DFT results

r²SCAN+rVV10 run on porous carbon-doped oxide (SiCOH) with a methyl-to-silicon ratio of 2:3 (Si₂₇C₁₈O₄₅H₅₄ supercell), reaction Si-O + HF → Si-F + H-O of one molecule with one Si-O bond, at one 1.63 Å bond picked for a low product, with the attacked Si bonded to 3 O and 1 C, and the leaving O to 2 Si at an angle of 138° to the bond, at the transition state (remark: the glass is a bond-switching model; the highest of 2 saddles) finished: Bader charge of the attacked Si = 3.15 e, Bader charge of the leaving O = -1.56 e, Bader charge of the molecule's F = -0.82 e, Bader charge of the transferred H = 0.69 e
r²SCAN+rVV10 run on amorphous SiCN:H dielectric whose H atomic fraction is 39% (represented by Si₃₆N₂₂C₂₈H₅₄), reaction Si-H + HCl → Si-Cl + H2 of one molecule with one Si-H bond, at one 1.5 Å bond picked for a low product, with the attacked Si bonded to 1 H, 1 N and 2 C, and the leaving H to 1 Si, at the transition state (remark: the glass is a bond-switching model) finished: Bader charge of the attacked Si = 2.78 e, Bader charge of the leaving H = -0.28 e, Bader charge of the molecule's Cl = -0.70 e, Bader charge of the transferred H = 0.19 e
r²SCAN+rVV10 run on a-SiOCN (11 at.% H, Si₄₀O₄₀N₁₈C₁₀H₁₄ supercell), reaction Si-O + NH3 → Si-NH2 + H-O of one molecule with one Si-O bond, prior to gas exposure, at one typical 1.64 Å bond between the Si to be attacked (bound to 4 O) and the leaving O (bound to 2 Si, bond angle 114°) (remark: the glass is a bond-switching model) finished: Bader charge of the attacked Si = 3.25 e, Bader charge of the leaving O = -1.63 e
r²SCAN+rVV10 run on BPSG with an atomic ratio B:P:Si = 3:2:14 (modeled as Si₂₈B₆P₄O₇₅), reaction Si-O + NH3 → Si-NH2 + H-O of one molecule with one Si-O bond, at one 1.66 Å bond picked for a low transition state, with the attacked Si bonded to 4 O, and the leaving O to 1 P and 1 Si at an angle of 123° to the bond, before the molecule comes (remark: the glass is a bond-switching model) finished: Bader charge of the attacked Si = 3.26 e, Bader charge of the leaving O = -1.59 e
r²SCAN+rVV10 run on hydrogenated amorphous silicon-carbon alloy (a-SiC:H) with 42 at.% H (model composition Si₄₀C₄₄H₆₀), reaction Si-Si + HF → Si-F + H-Si of one molecule with one Si-Si bond, at one 2.48 Å bond picked as typical, with the attacked Si bonded to 3 C and 1 Si, and the leaving Si to 3 C and 1 Si at angles of 99°, 107° and 110° to the bond, before the molecule comes (remark: the glass is a bond-switching model) finished: Bader charge of the attacked Si = 1.85 e, Bader charge of the leaving Si = 2.17 e
r²SCAN+rVV10 run on Si₃₆O₇₅H₆ model of amorphous SiO₂ with a 1:6 OH-to-Si ratio, reaction Si-O + HCl → Si-Cl + H-O of one molecule with one Si-O bond, saddle-point geometry for one typical bond, originally r(Si–O) = 1.64 Å, θ(Si–O–Si) = 132°, CN(attacked Si) = 4 O, CN(leaving O) = 2 Si (remark: the glass is a bond-switching model; the highest of 2 saddles) finished: Bader charge of the attacked Si = 3.24 e, Bader charge of the leaving O = -1.57 e, Bader charge of the molecule's Cl = -0.65 e, Bader charge of the transferred H = 0.60 e
r²SCAN+rVV10 run on Si₃₀C₁₀O₅₅H₃₀ supercell representing OSG (SiCOH) with 1 terminal methyl per 3 Si, reaction Si-O + HF → Si-F + H-O of one molecule with one Si-O bond, initial state with the molecule next to one representative site: d(Si–O) = 1.61 Å, ∠Si–O–Si = 132°, attacked Si neighbors 4 O, leaving O neighbors 2 Si (remark: the glass is a bond-switching model) finished: Bader charge of the attacked Si = 3.27 e, Bader charge of the leaving O = -1.63 e, Bader charge of the molecule's F = -0.79 e, Bader charge of the transferred H = 0.75 e
r²SCAN+rVV10 run on amorphous Si₄₄O₆₆ cell representing SiOₓ at x = 1.5, reaction Si-O + HF → Si-F + H-O of one molecule with one Si-O bond, at one 1.63 Å bond picked as typical, with the attacked Si bonded to 3 O and 1 Si, and the leaving O to 2 Si at an angle of 137° to the bond, in the product (remark: the glass is a bond-switching model) finished: Bader charge of the attacked Si = 2.25 e, Bader charge of the leaving O = -1.48 e, Bader charge of the molecule's F = -0.86 e, Bader charge of the transferred H = 0.66 e
r²SCAN+rVV10 run on amorphous Si4O5N2, reaction Si-O + HF → Si-F + H-O of one molecule with one Si-O bond, at one 1.62 Å bond picked as typical, with the attacked Si bonded to 4 O, and the leaving O to 2 Si at an angle of 131° to the bond, before the molecule comes (remark: a learned potential made the glass) finished: Bader charge of the attacked Si = 3.27 e, Bader charge of the leaving O = -1.63 e
r²SCAN+rVV10 run on a-Si:H with 10 at.% H (H₁₂Si₁₀₈ model), reaction Si-Si + HF → Si-F + H-Si of one molecule with one Si-Si bond, at one 2.49 Å bond picked for a low transition state, with the attacked Si bonded to 4 Si, and the leaving Si to 4 Si at angles of 82°, 111° and 132° to the bond, in the product (remark: a learned potential made the glass) finished: Bader charge of the attacked Si = 0.69 e, Bader charge of the leaving Si = 0.59 e, Bader charge of the molecule's F = -0.90 e, Bader charge of the transferred H = -0.64 e
r²SCAN+rVV10 run on amorphous Hf2Si2O5N2, reaction Si-O + H2O → Si-OH + H-O of one molecule with one Si-O bond, at one 1.64 Å bond picked for a low transition state, with the attacked Si bonded to 3 O and 1 N, and the leaving O to 1 Si and 2 Hf at angles of 90° and 138° to the bond, in the product (remark: a learned potential made the glass; other bonds change too; the attacked bond doesn't fully break) finished: Bader charge of the attacked Si = 3.20 e, Bader charge of the leaving O = -1.44 e, Bader charge of the molecule's O = -1.40 e, Bader charge of the transferred H = 0.65 e
r²SCAN+rVV10 run on amorphous SiO2, reaction Si-O + H2 → Si-H + H-O of one molecule with one Si-O bond, at one 1.63 Å bond picked as typical, with the attacked Si bonded to 4 O, and the leaving O to 2 Si at an angle of 142° to the bond, before the molecule comes (remark: a learned potential made the glass) finished: Bader charge of the attacked Si = 3.28 e, Bader charge of the leaving O = -1.63 e
r²SCAN+rVV10 run on a-SiOC (9 at.% C, H-free, Si₄₂C₁₀O₆₄ supercell), reaction Si-C + NH3 → Si-NH2 + H-C of one molecule with one Si-C bond, at one 1.94 Å bond picked for a low transition state, with the attacked Si bonded to 3 O and 1 C, and the leaving C to 4 Si at angles of 106°, 110° and 114° to the bond, with the molecule beside it, before it reacts (remark: the glass is a bond-switching model) finished: Bader charge of the attacked Si = 3.08 e, Bader charge of the leaving C = -2.71 e, Bader charge of the molecule's N = -1.31 e, Bader charge of the transferred H = 0.47 e
r²SCAN+rVV10 run on Si₃₆F₈O₆₈ model of FSG (SiOF) containing 7 atom % F, reaction Si-F + H2O → Si-OH + HF of one molecule with one Si-F bond, at one 1.58 Å bond picked for a low product, with the attacked Si bonded to 1 F and 3 O, and the leaving F to 1 Si, with the molecule beside it, before it reacts (remark: the glass is a bond-switching model) finished: Bader charge of the attacked Si = 3.28 e, Bader charge of the leaving F = -0.85 e, Bader charge of the molecule's O = -1.23 e, Bader charge of the transferred H = 0.61 e
r²SCAN+rVV10 run on low-k organosilicate glass (SiCOH) with a 1:1 CH3:Si ratio (Si₂₂C₂₂O₃₃H₆₆ supercell), reaction Si-CH3 + HCl → Si-Cl + CH4 of one molecule with one Si-CH3 bond, at one 1.85 Å bond picked for a low product, with the attacked Si bonded to 2 O and 2 C, and the leaving C to 3 H and 1 Si at angles of 110°, 111° and 112° to the bond, at the transition state (remark: the glass is a bond-switching model) finished: Bader charge of the attacked Si = 3.00 e, Bader charge of the leaving C = -0.44 e, Bader charge of the molecule's Cl = -0.71 e, Bader charge of the transferred H = 0.15 e
r²SCAN+rVV10 run on amorphous SiCN:H dielectric whose H atomic fraction is 21% (represented by Si₄₆N₃₂C₂₆H₂₈), reaction Si-C + H2O → Si-OH + H-C of one molecule with one Si-C bond, single typical site prior to adsorption: bond length 1.9 Å, Si to be attacked with 2 N and 2 C neighbors, departing C with 2 H and 2 Si neighbors at 107°, 110° and 112° to the bond (remark: the glass is a bond-switching model) finished: Bader charge of the attacked Si = 2.89 e, Bader charge of the leaving C = -1.38 e
r²SCAN+rVV10 run on MgSiO₃ (amorphous), reaction Si-O + HF → Si-F + H-O of one molecule with one Si-O bond, at one 1.62 Å bond picked as typical, with the attacked Si bonded to 4 O, and the leaving O to 1 Si and 2 Mg at angles of 98° and 130° to the bond, in the product (remark: a learned potential made the glass; other bonds change too) finished: Bader charge of the attacked Si = 3.25 e, Bader charge of the leaving O = -1.44 e, Bader charge of the molecule's F = -0.88 e, Bader charge of the transferred H = 0.61 e
r²SCAN+rVV10 run on Si₄₄N₆₂H₂₆ model of a-SiN:H with 20% hydrogen content, reaction Si-N + H2S → Si-SH + H-N of one molecule with one Si-N bond, at one 1.79 Å bond picked for a low transition state, with the attacked Si bonded to 1 H and 3 N, and the leaving N to 1 H and 2 Si at angles of 119° and 126° to the bond, before the molecule comes (remark: the glass is a bond-switching model) finished: Bader charge of the attacked Si = 3.00 e, Bader charge of the leaving N = -1.95 e
r²SCAN+rVV10 run on amorphous Si₄₀O₇₀ cell representing SiOₓ at x = 1.75, reaction Si-O + HF → Si-F + H-O of one molecule with one Si-O bond, at one 1.65 Å bond picked for a low transition state, with the attacked Si bonded to 3 O and 1 Si, and the leaving O to 2 Si at an angle of 135° to the bond, with the molecule beside it, before it reacts (remark: the glass is a bond-switching model) finished: Bader charge of the attacked Si = 2.44 e, Bader charge of the leaving O = -1.63 e, Bader charge of the molecule's F = -0.81 e, Bader charge of the transferred H = 0.76 e
r²SCAN+rVV10 run on amorphous organosilica (SiCOH) with a quarter of its siloxane linkages replaced by Si-CH₂-Si (represented by Si₃₂C₁₆O₄₈H₃₂), reaction Si-O + NH3 → Si-NH2 + H-O of one molecule with one Si-O bond, representative site, bond length 1.64 Å, first shell of attacked Si: 2 O + 2 C, first shell of leaving O: 2 Si at 131° to the bond, product-state value (remark: the glass is a bond-switching model; other bonds change too) finished: Bader charge of the attacked Si = 2.98 e, Bader charge of the leaving O = -1.42 e, Bader charge of the molecule's N = -1.65 e, Bader charge of the transferred H = 0.62 e
r²SCAN+rVV10 run on amorphous Zn2SiO4, reaction Si-O + HF → Si-F + H-O of one molecule with one Si-O bond, at one 1.65 Å bond picked as typical, with the attacked Si bonded to 4 O, and the leaving O to 1 Si and 2 Zn at angles of 117° and 134° to the bond, with the molecule beside it, before it reacts (remark: a learned potential made the glass) finished: Bader charge of the attacked Si = 3.22 e, Bader charge of the leaving O = -1.47 e, Bader charge of the molecule's F = -0.79 e, Bader charge of the transferred H = 0.71 e